DFT results

## amorphous In-Ga-Zn-O (In:Ga:Zn = 1:1:4), Zn atom (bonded to 4 O; 2.73 Å from the defect) at interstitial H (charge +1; as a hydroxyl; nearest metals Zn at 2.5 Å, Zn at 2.5 Å, In at 2.6 Å, Zn at 2.7 Å and In at 2.7 Å)
r2SCAN results
remark: not checked against measurements; a learned potential made the glass; includes a lasting rearrangement of the glass; without the cell's charged background, about 0.2 eV higher per unit of positive charge; with the core hole its sign may differ
initial-state zinc 1s core-electron binding energy minus its mean value in the film without defects: -0.49 eV
initial-state Zn 1s core-level shift (CLS) from the same atom's binding energy in the pristine structure: -0.03 eV

## α-AlF3(01-12) at its fivefold site, reaction Al(Me2amd)* + F* + H(Me2amd)(g) → Al(Me2amd)2* + HF(g) (Me2amd = N,N'-dimethylacetamidinate) at a top Al atom (originally bonded to 5 F), 1.92 nm² cell
rev-vdW-DF2//r²SCAN+rVV10 results
remark: not checked against measurements; a state may be metastable
reaction energy of the ligand's uptake: 1.81 eV

## amorphous Si2N2O with 1.7 NH2, 3.4 OH and 3.4 NH per nm², etch step (*NH)2(*O)Si(OH) + HF(g) → (*NH)2SiF(OH) + *OH (HF breaking the Si-O back bond, with a neighbouring group of the surface as the proton's relay), at the Si that starts bonded to O at 1.62, O at 1.66, N at 1.70 and N at 1.73 Å, whose 1.66 Å bond breaks, 1.18 nm² cell
r²SCAN+rVV10 results
remark: its edge-sharing tetrahedra may be unusually reactive; one patch of a glass that a learned potential made; one site of one small amorphous model; the surface is metastable, as it has a lower form
new Si-F bond length in the product: 1.60 angstrom
new N-H bond length in the product: 1.02 angstrom
new O-H bond length in the product: 0.97 angstrom

## gaseous C2H2, name: acetylene
ωB97M-V//ωB97X-D3(BJ) results
weight of C-centered 2p orbitals in the vertical-ionization hole orbital: 95 %
fraction of the orbital vacated by vertical ionization not spanned by the occupied free-atom shells: 5 %
rms radius of the hole orbital for vertical ionization: 1.2 angstrom

## the gas-phase dissociation CrCl2⁺ → CrCl⁺ + Cl
ωB97M-V//ωB97X-D3(BJ) results
remark: not checked against measurements
dissociation energy at 0 K: 2.19 eV

## a free-standing (110) film of 6 cation layers cut from tetragonal (P42/nmc) HfO2, indexed on a 3.6 × 3.6 × 5.2 Å cell, with 4 H2O taken up on each face per 26 Å² cell
one-shot HSE06 on r²SCAN+rVV10 orbitals and geometries results
remark: not checked against measurements; some molecules are loosely bound and turn easily; sensitive to the arrangement of H; the k-mesh can miss a band edge
mean electron affinity χ of the two faces, referenced to the bulk conduction band minimum: 0.98 eV

## adsorbed layer of OH on Si-terminated TaSi<sub>2</sub>(10-12), 1.53 nm² surface supercell
rev-vdW-DF2 results
remark: the surface itself rearranges
work function at a coverage of 9.8 per nm²: 3.74 eV
q<sub>Bader</sub> per adsorbate (average, 9.8 nm⁻²): -0.80 e
work function at a coverage of 11.8 per nm²: 3.71 eV
q<sub>Bader</sub> per adsorbate (average, 11.8 nm⁻²): -0.80 e

## amorphous SiO2 with 4.1 OH per nm², band of the rock of CH3 bonded to C (mixed with the C-C stretch of CH2 bonded to C and Si; wag of CH2 bonded to C and Si; the higher in wavenumber of 2 such; one mode per cell) at the reacting site after the step O-H* + Si(nPr)Cl3 → O-Si(nPr)Cl2* + HCl, 1.5 nm² cell
r²SCAN+rVV10 results
remark: one small patch, and a learned potential made the glass; the product may have lower forms
band composition (share of the assigned motion): 42 %

## amorphous Al2O3 on amorphous InGaZnO4, Zn atom (bonded to 4 O at 1.92 to 2.06 Å; 6.7 Å into the amorphous InGaZnO4 from the interface) in a stack
HSE06 ΔSCF results
remark: atoms' shifts narrowly missed their lab check; one small model of the interface
zinc 2p binding energy minus its average over the interior of the amorphous InGaZnO<sub>4</sub> layer: -0.03 eV

## amorphous In-Ga oxide (In:Ga = 1:5), 108 O atoms, defect-free, quenched sample 2
LAK on r²SCAN geometries results
remark: such values missed their lab check; a learned potential made the glass
mean abs(C_Q) of O-17 over all sites: 4.53 MHz
mean oxygen-17 quadrupolar coupling magnitude C_Q for the 91 atoms with 3 metal nearest neighbours: 4.88 MHz
mean oxygen-17 quadrupolar coupling magnitude C_Q for the 17 atoms with 4 metal nearest neighbours: 2.66 MHz

## β-Si3N4(0001) with 6.0 OH and 6.0 NH per nm², carrying the product of Mo(CO)6 → Mo(CO)5* + CO, reaction Mo(CO)5* + H2 → Mo(CO)5(H2) (which leaves the surface), 1.50 nm² surface unit cell
ωB97M-V//r²SCAN+rVV10 results
remark: not checked against measurements; the saddle may be that of another motion; the slab has a lower form
energy barrier with respect to the adsorbed state: 0.59 eV
transition-state energy relative to the separated reactants: 0.49 eV

## the reaction H2O* → OH* + H* on Si-terminated NbSi2(10-12)
rev-vdW-DF2 results
remark: not checked against measurements
energy of reaction with all species adsorbed separately: -1.24 eV

## gas-phase reaction Sn(OSiMe3)4 → Sn(OSiMe3)3 + OSiMe3
r²SCAN-D4//PBE0-D3(BJ) results
remark: not checked against measurements
bond dissociation enthalpy (BDE) at 298 K: 372.2 kJ mol⁻¹

## NbRh [P4/mmm], after r2SCAN structural relaxation
PBEsol + Boltzmann transport with a constant mean free path results
remark: not checked against measurements; the lattice has imaginary phonons at 295 K in one or more functionals
transverse orbital magnetoresistance ratio averaged over three axes for field times mean free path of 100 T nm: 0.46 %
transverse orbital magnetoresistance ratio averaged over three axes for field times mean free path of 1000 T nm: 14 %
relative resistivity change from orbital motion in a longitudinal magnetic field, averaged over three axes at Bℓ = 100 T nm: 0.17 %
relative resistivity change from orbital motion in a longitudinal magnetic field, averaged over three axes at Bℓ = 1000 T nm: 6.1 %

## Hf<sub>0.5</sub>Zr<sub>0.5</sub>O<sub>2</sub> (polar orthorhombic, No. 29) doped with La and Nb on 12.5% and 12.5% of the cation sites respectively, zero stress, one Hf<sub>12</sub>Zr<sub>12</sub>La<sub>4</sub>Nb<sub>4</sub>O<sub>64</sub> special quasirandom structure (SQS)
r²SCAN+rVV10 results
mean Born charge of lanthanum: 4.33 e
mean Born charge of hafnium: 5.29 e
mean Born charge of zirconium: 5.40 e
mean Born charge of niobium: 6.24 e
mean Born charge of oxygen: -2.66 e

## the reaction Al(dmap)(CH3)* → Al(dmap)* + CH3* on Cu(111), dmap: 1-dimethylamino-2-propoxide
rev-vdW-DF2 results
length of the breaking Al-C bond in the transition state: 2.83 angstrom
magnitude of the imaginary vibrational wavenumber at the saddle point, slab kept rigid: 92 cm-1
net Bader charge on the adsorbate in the activated complex: 0.64 e
ZPE difference between transition state and initial state: -0.03 eV